RPBE ΔSCF on r2SCAN+rVV10 geometries run on uncovered (111) face of CoSi2 with a terminal silicon–cobalt–silicon trilayer, surface Co atom (bonded to 7 Si, and to I of the adsorbate; 0.5 Å below the adsorbate-free surface's top heavy atom; one of 3 alike) beside reacted SiI4 (split into I2Si (on Co and Si) and 2 × I (on Co and Si)), at a coverage of 0.91/nm² (remark: its lab check passed, but had no case like this; its calibration, in a metal, may not carry over; other products may be lower) finished: Co 2p3/2 core-level binding energy relative to EF (calibrated against one experimental peak) = 778.47 eV
r2SCAN ΔSCF on r2SCAN+rVV10 geometries run on bare Cu(111), Co atom (in C11H10Co2O5; bonded to 5 C, and to Cu of the surface) of the adsorbed product of the step CCTBA → CO* + C11H10Co2O5* (CCTBA dissociates at its Co-C bond), coverage 1.14 per nm² (remark: its lab check passed, but had no case like this; its calibration, in a metal, may not carry over; the product may have lower forms; less sure for a transition metal in a compound) finished: Co 2p3/2 core-level binding energy relative to EF (calibrated against one experimental peak) = 779.52 eV
RPBE ΔSCF on r2SCAN+rVV10 geometries run on bare Co(0001), surface Co atom (bonded to 9 Co, and to C of the adsorbate; level with the adsorbate-free surface's top heavy atom; one of 2 alike) beside intact adsorbed C2H4, coverage 1.19 per nm² (remark: its calibration, in a metal, may not carry over; about the mean of a spin-split line) finished: Co 2p3/2 core-level binding energy relative to EF (calibrated against one experimental peak) = 778.15 eV